Simulation summary

formula  space group  observed  functional  remark  ΔHf [eV per atom]
Ag₄Au₄Ga₂Sb  C2/m, no. 12  -  r²SCAN-L  -  0.0
Mg₄NbRh₅  P4/mmm, no. 123  -  DFT-PBEsol  -  -0.4
FrHPo  Amm2, no. 38  -  mBEEF  doubtful: it includes the strain energy of another functional's geometry  -0.5
KFeAgF₆  C2, no. 5  -  DFT (r2SCAN)  -  -2.3
TaV2N3  R32  -  DFT-PBEsol  -  -1.3
TiTa₂Mo₃  P4/mmm, no. 123  -  DFT-PBEsol  -  -0.1
KLaTa2O6  Fm-3m  -  DFT (r2SCAN)  -  -3.1
In₂Ga₃Al₃As₈  R3m, no. 160  -  AM05  doubtful: it includes the strain energy of another functional's geometry  -0.3
LiAlSi2O6  C2/c  formation enthalpy = -3053.5 kJ/mol, or -3.1647 eV/atom (α-spodumene, 298.15 K)  hybrid DFT (HSE06)  -  -2.9
Mg₄Rh₂Ag₃  P3̄m1, no. 164  -  DFT-PBEsol  -  -0.3
Ti₂BN  Cmcm, no. 63  -  N12  doubtful: it includes the strain energy of another functional's geometry  -1.4
Mo₄Mn₅CrFe₂  C2/m, no. 12  -  PET-OMat-S (machine-learned potential)  -  0.0
Mn₄CoNi₁₅  P4/mmm, no. 123  -  hybrid DFT (HSE06)  doubtful: it includes the strain energy of another functional's geometry  -0.2
Ca₂Pb₄Te₃Se₃  Pmmm, no. 47  -  LAK  -  -1.0
PdF₄  I4₁md, no. 109  -  DFT (r2SCAN)  -  -1.4
Ru₂AlSi  P4/mmm, no. 123  -  DFT-PBEsol  -  -0.7